DFT results

We ran optB88-vdW//rev-vdW-DF2 on the reaction tmm* → CH2CCH2* + CH2* on Cu(111) (tmm: trimethylenemethane) (remark: the same calculation in rev-vdW-DF2 missed its lab check; the saddle has no imaginary mode on a rigid slab) and found that its activation barrier from the adsorbed reactant is 2.10 eV. When an In atom (neighbours O at 2.04, 2.11, 2.15, 2.20, 2.27 and 2.56 Å; nearest metal Ga at 2.98 Å; 4.57 Å from the defect) at an O vacancy (charge +1; the missing O was bonded to 3 In; nearest metals In at 2.0 Å, In at 2.2 Å, In at 2.3 Å, Ga at 3.3 Å and Ga at 3.7 Å) in low-density amorphous InGaZnO4 (4.75 g/cm³) is calculated with HSE06 on r2SCAN geometries (remark: not checked against measurements; a learned potential made the glass; this method's Ga and In couplings were 30 to 70% too small in two measured radicals; the isotropic part lacks core polarization; this form is never the stable one in HSE06), the isotropic ¹¹⁵In hyperfine coupling is 97.0 MHz, the principal ¹¹⁵In hyperfine value (smallest in size) is 96.0 MHz, the principal ¹¹⁵In hyperfine value (middle in size) is 96.0 MHz and the principal ¹¹⁵In hyperfine value (largest in size) is 100 MHz. We ran transition-state theory on optB88-vdW//r2SCAN+rVV10 on bis(ethylcyclopentadienyl)ruthenium adsorbed on a full inhibitor layer of 3-hexyne (bound by hexyne → C6H9* + ½ H2; 3.2 per nm²), less one molecule per cell, on clean ruthenium (0001) surface (1.57 nm² cell, gas at 10 Pa) (remark: not checked against measurements; with estimated vibrations) and found that its log10 of the equilibrium fractional coverage by the intact molecule, ignoring reactions (250 °C) is -6.2. We ran r2SCAN+rVV10//rev-vdW-DF2 on the reaction of surface-bound MoF2 with one hydrogen adatom that leaves MoF and HF adsorbed on the Mo/N-terminated (001) face of beta-phase Mo2N (remark: this method puts whole depositions too far uphill) and found that its reaction energy (each species adsorbed separately) is 1.85 eV. When Rh (Fm-3m) (in tension along [100], other stresses relaxed) is calculated with r2SCAN meta-GGA (remark: run without spin, though a magnetic state lies lower at the highest stress; past the first instability in r2SCAN), the lowest phonon frequency (over a small supercell's wavevectors without the translations, negative if imaginary, at 12.5% tensile strain) is -2.04 THz, the lowest phonon frequency (over a small supercell's wavevectors without the translations, negative if imaginary, at 15% tensile strain) is -2.98 THz and the lowest phonon frequency (over a small supercell's wavevectors without the translations, negative if imaginary, at 22.5% tensile strain) is -3.92 THz. When a Hf atom (in C6H17HfN2O2; bonded to 2 N and 2 O, and to 2 O of the surface) of the adsorbed product of the step O-Hf(NEtMe)3* + H2O2 → O-Hf(NEtMe)2(OOH)* + HNEtMe (earlier: Hf(NEtMe)4 binds at O-H and loses NEtMe as HNEtMe) on α-cristobalite SiO2(101) with 4.9 single silanols per nm² (coverage 0.61 per nm²) is calculated with r2SCAN ΔSCF on r2SCAN+rVV10 geometries (remark: not checked against measurements; the product may have lower forms; less sure for a transition metal in a compound), the core-level Hf 4f7/2 binding-energy shift (relative to Hf bonded to 4 N in gaseous Hf(NEtMe)4) is 1.08 eV, the initial-state part of the Hf 4f7/2 shift (relative to Hf bonded to 4 N in gaseous Hf(NEtMe)4) is 1.33 eV and the final-state (screening) part of the Hf 4f7/2 shift (relative to Hf bonded to 4 N in gaseous Hf(NEtMe)4) is -0.25 eV. We ran HSE06 ΔSCF on r2SCAN+rVV10 geometries on a C atom (in C8H11O2Si; bonded to H and 2 C; one of 5 alike) of the adsorbed product of the step N-H* + SiPh(OMe)3 → N-SiPh(OMe)2* + MeOH on β-Si3N4 (0001) with surface densities of 6.0 nm⁻² for NH2 and 6.0 nm⁻² for NH (coverage 0.67 per nm²) (remark: not checked against measurements; the product may have lower forms) and found that its core-level C 1s binding-energy shift (relative to C bonded to H and 2 C in gaseous SiPh(OMe)3, 1.39 and 1.40 Å from its heavy neighbours) is -1.07 eV. We ran r2SCAN ΔSCF on r2SCAN+rVV10 geometries on a surface Co atom (bonded to 7 Si, and to Al of the adsorbate; 0.6 Å below the adsorbate-free surface's top heavy atom; one of 3 alike) beside reacted AlEt3 (split into C2H5Al (on Co and Si) and 2 × C2H5 (on Si)) on CoSi2(111) without adsorbates, its outer trilayer consisting of one Co plane between two Si planes (coverage 0.91 per nm²) (remark: its lab check passed, but had no case like this; its calibration, in a metal, may not carry over; other products may be lower) and found that its core-level Co 2p3/2 binding energy (from the Fermi level, calibrated to one measured line) is 778.22 eV. We ran PBEsol on HSE06 geometries on a tellurium–vacancy defect pair (Te_Si–V_Si) in c-Si (charge -1, spin 1/2, about Cs symmetry, nucleus: Si with 4 Si at 2.36 Å, 4.01 Å from the atom with the most spin, mean of 2 alike) and found that its net spin on the atom (in its Voronoi cell) is 0.019 electrons. We ran r2SCAN with semicore states on a Ga atom (bonded to 4 O at 1.82 to 1.84 Å) in amorphous oxide of In and Ga in the atomic ratio 1:5 (defect-free, quenched sample 2) (remark: such values missed their lab check; a learned potential made the glass) and found that its quadrupole coupling C_Q of ⁷¹Ga is 13.6 MHz. When CoW3B3 (Cmcm) (r2SCAN structure, axes a < b < c) is calculated with LAK, the product ρλ of resistivity and mean free path (constant mean free path, along a) is 17.1 ×10⁻¹⁶ Ω m², the product ρλ of resistivity and mean free path (constant mean free path, along b) is 25.7 ×10⁻¹⁶ Ω m², the product ρλ of resistivity and mean free path (constant mean free path, along c) is 13.2 ×10⁻¹⁶ Ω m² and the product ρλ of resistivity and mean free path (constant mean free path, from the conductivity's mean over directions) is 17.3 ×10⁻¹⁶ Ω m². When the N dopant at the O site of amorphous In-Zn-O with cation ratio In:Zn = 1:2 (at an O site originally bonded to Zn at 1.95 Å, Zn at 2.03 Å, In at 2.12 Å, In at 2.51 Å) is calculated with HSE06 hybrid DFT (remark: a learned potential made the glass; not checked against measurements, and a related check on crystals missed; the RPA puts such levels lower in energy; one site in one model; includes a lasting rearrangement of the glass), the transition level below conduction band (+1/-1) is 0.49 eV. When Ti_Mo defect in a free-standing 2H-MoTe2 monolayer is calculated with HSE06 hybrid DFT (remark: a lower bound, as the guest's own compounds aren't counted; not checked against measurements), the formation energy when neutral (Mo-rich, with Ti from hcp Ti) is -0.57 eV and the formation energy when neutral (Te-rich, with Ti from hcp Ti) is -1.57 eV. When a silver-for-carbon substitution (Ag_C) in 4H-SiC (P63mc) (on the 2b site with 4 Si neighbours at a mean 1.88 Å) is calculated with HSE06 hybrid DFT, the distance from the Ag atom to its nearest neighbour, Si (charge 0) is 2.31 Å, the displacement of the Ag atom from the lattice site (charge 0) is 0.45 Å, the distance from the Ag atom to its nearest neighbour, Si (charge -1) is 2.28 Å and the displacement of the Ag atom from the lattice site (charge -1) is 0.36 Å. We ran r2SCAN+rVV10//rev-vdW-DF2 on MoCl5 adsorbed on Mo/Si-terminated tetragonal MoSi2(110) (remark: the same calculation in rev-vdW-DF2 missed its lab check) and found that its adsorption energy (negative if bound) is -6.05 eV and its formation energy (against Mo(s), HCl(g) and H2(g)) is -6.82 eV. We ran GGA-PBEsol on anatase-phase TiO2 with 1 Pb substituted for Ti and 2 H inserted interstitially in a cell of 8 formula units (lowest arrangement found, stress-free, space group P2, the ideal anatase cell's axes a ≤ b) (remark: not checked against measurements; includes local shifts around the defects) and found that its mean polar displacement of Ti along a is 0.029 Å, its mean polar displacement of Ti along b is 0.029 Å, its mean polar displacement of Ti along c is 0.000 Å and its ionic polarization from formal charges is 3.3 μC/cm².